First-principles data

Br6 Cs1 K1 U1 (F-43m, no. 216) by PBEsol+U+SOC (remark: doubtful: it includes the strain energy of another functional's geometry) => mixing enthalpy with respect to Fm-3m Cs2UBr6 and Fm-3m K2UBr6 1.298 meV/atom